First-principles data

ωB97M-V//ωB97X-D3(BJ) gives an intermediate of the gas-phase ligand exchange TaBr5 + BH3 → TaHBr4 + BH2Br (singlet, with both the old and the new bonds) (remark: not checked against measurements) a relative enthalpy at 298 K (vs. separated reactants) of -75.5 kJ mol⁻¹.
HSE06 on r2SCAN geometries gives a Zn atom (bonded to 5 O; 2.58 Å from the defect) at interstitial H (charge +1; as a hydroxyl; nearest metals Zn at 2.5 Å, Zn at 2.6 Å, In at 2.8 Å, Zn at 2.9 Å and Zn at 3.0 Å) in amorphous 2:1:2 indium-gallium-zinc oxide (remark: such values missed their lab check; a learned potential made the glass) a C_Q (e²qQ/h) of ⁶⁷Zn of 12.5 MHz.
CCSD(T) with measured sublimation enthalpies and rev-vdW-DF2's formation energy of the solid predicts that the reaction Ir(CH2CHCH2)3(g) + Al(C2H5)3(g) → IrAl(s) + 15/2 C2H4(g) has a change in enthalpy on reaction, ΔH, at 298 K of 0.46 eV.
rev-vdW-DF2 predicts that the surface reaction NH3(ads) + I(ads) → NH2(ads) + HI(ads) on Mo(321) has a length of the breaking N-H bond in the transition state of 2.17 Å, a TS H···I distance (bond formation) of 1.70 Å, a magnitude of the TS imaginary frequency with the slab atoms held fixed of 204 1/cm, a transition-state net Bader charge of the adsorbate of -0.55 e and an E_ZPE(TS) − E_ZPE(IS) of -0.19 eV.
r2SCAN+rVV10 gives a wurtzite-phase Zn0.67Mg0.33O (0001) layer between two grounded Nb-terminated NbN (111) contacts (8 cation planes across the film, ordered cation sublattice with zigzag chains of the minority species, film's in-plane lattice imposed on NaCl-type NbN, no domain walls) (remark: the same calculation in HSE06 missed its lab check; an interface reacted; carriers spilled into the film in r2SCAN+rVV10, so barriers and fields reflect a pinned band edge, not the interface) a Schottky barrier for electrons ΦBn (P away from the contact) of -0.03 eV, an n-type Schottky barrier with polarisation pointing towards the interface of -0.77 eV, a φBp at the interface where P points from the electrode into the film of 2.20 eV and a hole SBH at the interface on the head side of the polarization vector of 2.94 eV.
PBE0-D3(BJ) gives the gas-phase reaction Mg(vinyl)Cl → MgCl + vinyl (remark: not checked against measurements) an enthalpy of bond dissociation at 298 K of 280.3 kJ mol⁻¹ and an entropy of reaction at 298 K and 1 bar of 148 J/(mol K).
rev-vdW-DF2 gives Al-terminated Al3Ta(110) with an adlayer of Br atoms (A = 1.4 nm²) (remark: the surface itself rearranges; lies above a mixture of thinner and denser layers in rev-vdW-DF2) a surface work function at 7.2 adsorbates/nm² of 5.25 eV and an average QTAIM (Bader) charge per adsorbate at 7.2 nm⁻² of -0.76 e.
transition-state theory with Eckart tunneling on ωB97M-V//ωB97X-D3(BJ) predicts that the gas-phase abstraction Ru(C2H5)Cp(CO)2 + CH3 → Ru(CH3CH)Cp(CO)2 + CH4 (remark: not checked against measurements) has a log10 of the bimolecular rate constant in cm³/(molecule·s) at 100 °C (high-pressure limit) of -17.6, a log10 of the bimolecular rate constant in cm³/(molecule·s) at 200 °C (high-pressure limit) of -16.8, a log10 of the bimolecular rate constant in cm³/(molecule·s) at 300 °C (high-pressure limit) of -16.2 and a log10 of the bimolecular rate constant in cm³/(molecule·s) at 400 °C (high-pressure limit) of -15.7.